Computed values

Task: estimate the WC+SOC result for Sc3Zn (space group Pm-3m).
Answer: electronic DOS in a window of about ±0.2 eV centered on the Fermi energy 1.484 states/eV per atom and mean Fermi velocity ⟨v<sub>F</sub>⟩ 1.715 10⁵ m/s

Task: estimate the rev-vdW-DF2 result for Cr<sub>2</sub>PdTe<sub>6</sub> (space group P-31m) (under uniaxial strain of +0.5% in the [11-20] direction).
Answer: electronic DOS in a window of about ±0.2 eV centered on the Fermi energy 0.445 states/eV per atom, degree of spin polarisation around E<sub>F</sub> 34.86 %, largest local spin magnetic moment μ<sub>spin</sub> 2.689 Bohr magnetons, strain-induced change in total energy 0.084 meV per atom and uniaxial tensile stress (negative in compression) 0.231 GPa

Task: estimate the HSE result for LaNi (space group Cmcm).
Answer: electronic DOS in a window of about ±0.2 eV centered on the Fermi energy 0.621 states/eV per atom and mean Fermi velocity ⟨v<sub>F</sub>⟩ 5.220 10⁵ m/s

Q: What does WC give for BaClNPb (space group Pmm2) (under 6 GPa)?
A: The electronic DOS in a window of about ±0.2 eV centered on the Fermi energy is 0.226 states/eV per atom and the mean Fermi velocity ⟨v<sub>F</sub>⟩ is 4.589 10⁵ m/s.

Q: What does LDA give for Al<sub>2</sub>Fe<sub>2</sub>PdRhTi<sub>2</sub> (space group P-4m2)?
A: The electronic DOS in a window of about ±0.2 eV centered on the Fermi energy is 0.516 states/eV per atom and the largest local spin magnetic moment μ<sub>spin</sub> is 0.001 Bohr magnetons.

Task: estimate the vdW-DF2 result for Al<sub>5</sub>IrPdSr (space group Imm2).
Answer: electronic DOS in a window of about ±0.2 eV centered on the Fermi energy 0.400 states/eV per atom

Task: estimate the GGA-PBEsol result for Nb (space group Im-3m).
Answer: electronic DOS in a window of about ±0.2 eV centered on the Fermi energy 1.521 states/eV per atom and mean Fermi velocity ⟨v<sub>F</sub>⟩ 5.629 10⁵ m/s

Q: What does PBEsol+SOC give for CaGa<sub>2</sub> (space group P6/mmm)?
A: The electronic DOS in a window of about ±0.2 eV centered on the Fermi energy is 0.431 states/eV per atom and the mean Fermi velocity ⟨v<sub>F</sub>⟩ is 7.214 10⁵ m/s.

Task: estimate the GGA-PBEsol result for AgZnGaSe3 (space group Cm) (+1.5% uniaxial strain along [010], other dimensions held).
Answer: electronic DOS in a window of about ±0.2 eV centered on the Fermi energy 0.026 states/eV per atom, strain-induced change in total energy 1.457 meV per atom and uniaxial tensile stress (negative in compression) 1.301 GPa

Q: What does N12 give for Ag<sub>2</sub>Co<sub>2</sub>Ru<sub>3</sub> (space group C2/m)?
A: The electronic DOS in a window of about ±0.2 eV centered on the Fermi energy is 1.218 states/eV per atom, the degree of spin polarisation around E<sub>F</sub> is -15.11 % and the largest local spin magnetic moment μ<sub>spin</sub> is 1.202 Bohr magnetons.

Task: estimate the M06-SX result for AlGa<sub>2</sub>N<sub>2</sub>P (space group P3m1) (under 10 GPa).
Answer: electronic DOS in a window of about ±0.2 eV centered on the Fermi energy 0.041 states/eV per atom

Task: estimate the HISS result for 3R-Se<sub>2</sub>Ta (under 6 GPa).
Answer: electronic DOS in a window of about ±0.2 eV centered on the Fermi energy 0.585 states/eV per atom and mean Fermi velocity ⟨v<sub>F</sub>⟩ 3.661 10⁵ m/s

Task: estimate the HSE result for LiZrPt2 (space group P4/mmm).
Answer: electronic DOS in a window of about ±0.2 eV centered on the Fermi energy 0.245 states/eV per atom and mean Fermi velocity ⟨v<sub>F</sub>⟩ 8.183 10⁵ m/s

Q: What does LDA give for C<sub>2</sub>NbTa (space group P-3m1) (remark: doubtful)?
A: The electronic DOS in a window of about ±0.2 eV centered on the Fermi energy is 0.488 states/eV per atom.

Task: estimate the MGGAC result for Pt5Ni4Co (space group P4/mmm) (+5.4% shear strain between [110] and [001]).
Answer: electronic DOS in a window of about ±0.2 eV centered on the Fermi energy 0.820 states/eV per atom, degree of spin polarisation around E<sub>F</sub> -58.68 % and largest local spin magnetic moment μ<sub>spin</sub> 2.185 Bohr magnetons

Q: What does SCAN give for CdNPb<sub>2</sub>Sb (space group P4/mmm)?
A: The electronic DOS in a window of about ±0.2 eV centered on the Fermi energy is 0.250 states/eV per atom.

Task: estimate the GGA-PBEsol result for TiZnSn (space group P63/mmc).
Answer: electronic DOS in a window of about ±0.2 eV centered on the Fermi energy 0.863 states/eV per atom, degree of spin polarisation around E<sub>F</sub> 25.13 % and largest local spin magnetic moment μ<sub>spin</sub> 0.595 Bohr magnetons

Task: estimate the r²SCAN result for In<sub>4</sub>ScY<sub>3</sub> (space group Im-3m) (with the lattice vectors of Y<sub>3</sub>ScAl<sub>4</sub>).
Answer: electronic DOS in a window of about ±0.2 eV centered on the Fermi energy 0.359 states/eV per atom

Task: estimate the rev-vdW-DF2 result for TiPtO4 (space group Cmmm).
Answer: electronic DOS in a window of about ±0.2 eV centered on the Fermi energy 0.098 states/eV per atom and energy difference ΔE with respect to the Imm2 phase -8.72 meV per atom

Task: estimate the MS-B86bl result for MgAl3 (space group I4/mmm) (on the lattice of VAl3).
Answer: electronic DOS in a window of about ±0.2 eV centered on the Fermi energy 0.337 states/eV per atom and mean Fermi velocity ⟨v<sub>F</sub>⟩ 12.89 10⁵ m/s

Task: estimate the rev-vdW-DF2 result for Se<sub>2</sub>TeZr (space group Pm) (with the lattice vectors of ZrTeS<sub>2</sub>).
Answer: electronic DOS in a window of about ±0.2 eV centered on the Fermi energy 0.205 states/eV per atom

Q: What does SOGGA11 give for CrGeMn<sub>2</sub>S<sub>6</sub> (space group R3) (under uniaxial strain of +3% in the [0001] direction)?
A: The electronic DOS in a window of about ±0.2 eV centered on the Fermi energy is 0.478 states/eV per atom, the degree of spin polarisation around E<sub>F</sub> is -88.35 % and the largest local spin magnetic moment μ<sub>spin</sub> is 2.433 Bohr magnetons.

Q: What does r²SCAN give for RhCo5Ni4 (space group P3m1) (-2.25% biaxial strain in the (0001) plane, other dimensions held)?
A: The electronic DOS in a window of about ±0.2 eV centered on the Fermi energy is 0.779 states/eV per atom, the degree of spin polarisation around E<sub>F</sub> is -62.59 % and the largest local spin magnetic moment μ<sub>spin</sub> is 1.935 Bohr magnetons.

Task: estimate the GGA-PBEsol result for Fe<sub>8</sub>V (space group I4/mmm) ((001) in-plane biaxial strain of -0.75%) (remark: doubtful).
Answer: electronic DOS in a window of about ±0.2 eV centered on the Fermi energy 0.705 states/eV per atom, degree of spin polarisation around E<sub>F</sub> 19.82 %, largest local spin magnetic moment μ<sub>spin</sub> 2.158 Bohr magnetons, strain-induced change in total energy 1.204 meV per atom and mean in-plane stress σ<sub>∥</sub> (positive = tensile) -2.270 GPa

Task: estimate the r²SCAN result for AuMgSb (space group F-43m) ((001) in-plane biaxial strain of +2%, no out-of-plane cell relaxation).
Answer: electronic DOS in a window of about ±0.2 eV centered on the Fermi energy 0.150 states/eV per atom, strain-induced change in total energy 9.215 meV per atom and mean in-plane stress σ<sub>∥</sub> (positive = tensile) 3.119 GPa

Task: estimate the r²SCAN result for Co<sub>3</sub>Fe<sub>7</sub> (space group P3m1).
Answer: electronic DOS in a window of about ±0.2 eV centered on the Fermi energy 0.985 states/eV per atom, degree of spin polarisation around E<sub>F</sub> -73.85 % and largest local spin magnetic moment μ<sub>spin</sub> 2.749 Bohr magnetons

Task: estimate the GGA-PBEsol result for CoNiPdSi<sub>6</sub> (space group Imm2).
Answer: electronic DOS in a window of about ±0.2 eV centered on the Fermi energy 0.170 states/eV per atom

Q: What does r²SCAN give for CuErO<sub>3</sub> (space group R-3c) (remark: not the ground state)?
A: The electronic DOS in a window of about ±0.2 eV centered on the Fermi energy is 0.226 states/eV per atom, the degree of spin polarisation around E<sub>F</sub> is 0.26 % and the largest local spin magnetic moment μ<sub>spin</sub> is 2.906 Bohr magnetons.

Q: What does vdW-DF-cx give for CoPtRu2Si5 (space group P3m1)?
A: The electronic DOS in a window of about ±0.2 eV centered on the Fermi energy is 0.434 states/eV per atom.

Task: estimate the MS0 result for Al<sub>3</sub>B<sub>2</sub>N<sub>3</sub>P<sub>2</sub> (space group R3m).
Answer: electronic DOS in a window of about ±0.2 eV centered on the Fermi energy 0.088 states/eV per atom

Q: What does r²SCAN give for Cr<sub>4</sub>TaW<sub>4</sub> (space group I4/mmm) ((001) in-plane biaxial strain of +2%)?
A: The electronic DOS in a window of about ±0.2 eV centered on the Fermi energy is 0.493 states/eV per atom and the mean in-plane stress σ<sub>∥</sub> (positive = tensile) is 9.875 GPa.

Task: estimate the HISS result for As<sub>2</sub>NNi<sub>2</sub>Sr<sub>2</sub> (space group C2/m).
Answer: electronic DOS in a window of about ±0.2 eV centered on the Fermi energy 0.391 states/eV per atom